Simulation summary

compound & symmetry & case & functional & strain energy Es [meV atom⁻¹] & direction-averaged in-plane stress σip (positive for tension) [GPa] \\
\hline
SnCdPAs & I212121, no. 24 & +2% biaxial strain parallel to (100), zero out-of-plane strain & DFT (r2SCAN) & 8.556 & 2.432 \\
PtS & P42/mmc & -2.4% biaxial strain in the (110) plane, other dimensions held & DFT (r2SCAN) & 26.04 & -9.851 \\